Simulation summary

With rev-vdW-DF2, we obtain for an ordered monolayer of the phosphonic acid C12H27O3P (R-PO(OH)2 → RPO3H* + ½ H2, R = dodecyl) on adsorbate-free Co(0001) surface (coverage 3.17 molecules nm⁻², 1 per surface cell) a no. of gauche bonds in tails of 0 per cell, an average number of bonds formed with the substrate of 2 per molecule and an average distance from the adsorbate's O to the surface Co atoms it is bonded to of 2.00 Å.

Calculations on an ordered monolayer of the thiol C11H22S (R-SH → RS* + H*, R = undec-10-enyl, H* on a surface anion) on bare Cu2O(111) (3.23 molecules per nm², 1 per cell) with rev-vdW-DF2 (remark: a non-stoichiometric surface may be more stable; includes a rearrangement of the surface) yield a no. of gauche bonds in tails of 0 per cell, an average number of bonds formed with the substrate of 2 per molecule and an average distance from the adsorbate's S to the surface Cu atoms it is bonded to of 2.19 Å.

Calculations on an ordered monolayer of the alkyne C10H18 (Si-H* + R-C≡CH → Si-CH=CHR*, R = octyl) on H–Si(111) (one H on each surface Si) (coverage 3.91 molecules nm⁻², 2 per surface cell) with rev-vdW-DF2 yield a no. of gauche bonds in tails of 0 per cell, an average number of bonds formed with the substrate of 1 per molecule and an average distance from the adsorbate's C to the surface Si atoms it is bonded to of 1.87 Å.

Calculations on an ordered monolayer of the thiol C11H24OS (R-SH → RS* + ½ H2, R = 11-hydroxyundecyl) on adsorbate-free W(110) surface (coverage 4.72 molecules nm⁻², 1 per surface cell) with rev-vdW-DF2 yield a no. of gauche bonds in tails of 0 per cell, an average number of bonds formed with the substrate of 3 per molecule and an average distance from the adsorbate's S to the surface W atoms it is bonded to of 2.48 Å.

Calculations on an ordered monolayer of the phosphonic acid C12H24F3O3P (R-PO(OH)2 → RPO3H* + ½ H2, R = 12,12,12-trifluorododecyl) on adsorbate-free Cu(111) surface (coverage 3.04 molecules nm⁻², 1 per surface cell) with rev-vdW-DF2 yield a no. of gauche bonds in tails of 0 per cell, an average number of bonds formed with the substrate of 2 per molecule and an average distance from the adsorbate's O to the surface Cu atoms it is bonded to of 2.02 Å.

Calculations on an ordered monolayer of the thiol C12H26S (R-SH → RS* + ½ H2, R = dodecyl) on adsorbate-free Mo(110) surface (coverage 4.77 molecules nm⁻², 1 per surface cell) with rev-vdW-DF2 yield a no. of gauche bonds in tails of 0 per cell, an average number of bonds formed with the substrate of 3 per molecule and an average distance from the adsorbate's S to the surface Mo atoms it is bonded to of 2.47 Å.

With rev-vdW-DF2, we obtain for an ordered monolayer of the carboxylic acid C12H24O3 (R-COOH → RCOO* + ½ H2, R = 11-hydroxyundecyl) on bare Ru(0001) (3.97 molecules per nm², 1 per cell) a no. of gauche bonds in tails of 0 per cell, an average number of bonds formed with the substrate of 2 per molecule and an average distance from the adsorbate's O to the surface Ru atoms it is bonded to of 2.10 Å.

With rev-vdW-DF2, we obtain for an ordered monolayer of the phosphonic acid C10H6F17O3P (R-PO(OH)2 → RPO3H* + H*, R = 1H,1H,2H,2H-perfluorodecyl, H* on a surface anion) on clean monoclinic HfO2(-111) (coverage 2.29 molecules nm⁻², 1 per surface cell) (remark: protons moved, so the layer isn't quite the equation's product) a no. of gauche bonds in tails of 0 per cell, an average number of bonds formed with the substrate of 3 per molecule and an average distance from the adsorbate's O to the surface Hf atoms it is bonded to of 2.16 Å.

Calculations on an ordered monolayer of the amine C10H6F17N (R-NH2 → RNH2*, R = 1H,1H,2H,2H-perfluorodecyl) on clean (0001) facet of α-phase Al2O3 (coverage 2.04 molecules nm⁻², 2 per surface cell) with rev-vdW-DF2 yield a no. of gauche bonds in tails of 0 per cell, an average number of bonds formed with the substrate of 1 per molecule and an average distance from the adsorbate's N to the surface Al atoms it is bonded to of 1.98 Å.

With rev-vdW-DF2, we obtain for an ordered monolayer of the aminosilane C16H34F3NSi (O-H* + R-SiMe2(NMe2) → O-SiMe2R* + HNMe2, R = 12,12,12-trifluorododecyl) on α-quartz SiO2(0001) with 9.7 geminal silanols per nm² (3.25 molecules per nm², 2 per cell) a no. of gauche bonds in tails of 0 per cell, an average number of bonds formed with the substrate of 1 per molecule and an average distance from the adsorbate's Si to the surface O atoms it is bonded to of 1.69 Å.

Calculations on an ordered monolayer of the thiol C10H5F17S (R-SH → RS* + H*, R = 1H,1H,2H,2H-perfluorodecyl, H* on a surface anion) on bare monoclinic ZrO2(-111) (3.38 molecules per nm², 3 per cell) with rev-vdW-DF2 (remark: protons moved, so the layer isn't quite the equation's product) yield a no. of gauche bonds in tails of 0 per cell, an average number of bonds formed with the substrate of 1.67 per molecule and an average distance from the adsorbate's S to the surface Zr atoms it is bonded to of 2.83 Å.

With rev-vdW-DF2, we obtain for an ordered monolayer of the alcohol C12H26O (R-OH → RO* + H*, R = dodecyl, H* on a surface anion) on TiO2 (anatase, (101) surface, no adsorbates) (coverage 2.58 molecules nm⁻², 1 per surface cell) (remark: protons moved, so the layer isn't quite the equation's product) a no. of gauche bonds in tails of 0 per cell, an average number of bonds formed with the substrate of 1 per molecule and an O(molecule)–Ti(surface) bond length of 2.24 Å.

With rev-vdW-DF2, we obtain for an ordered monolayer of the phosphonic acid C4H11O3P (R-PO(OH)2 → RPO3H* + ½ H2, R = butyl) on clean TiN(100) (coverage 4.48 molecules nm⁻², 2 per surface cell) a no. of gauche bonds in tails of 0 per cell, an average number of bonds formed with the substrate of 2 per molecule and an average distance from the adsorbate's O to the surface Ti atoms it is bonded to of 2.07 Å.